amorphous InGaZnO4 of low density (4.75 g/cm³), H atom (neighbours Zn at 1.67 Å (which has 3 O), In at 2.12 Å (4 O); nearest O at 2.61 and 2.64 Å) at interstitial H (charge -1; as H on metal; nearest metals Zn at 1.7 Å, In at 2.1 Å, Zn at 2.9 Å, In at 2.9 Å and Ga at 3.3 Å); LAK on r2SCAN geometries (remark: such values missed their lab check, which had only other elements; a learned potential made the glass; usually not the lowest form at this charge); ²H NMR quadrupolar coupling parameter C_Q: 0.047 MHz; quadrupolar asymmetry parameter η<sub>Q</sub>: 0.34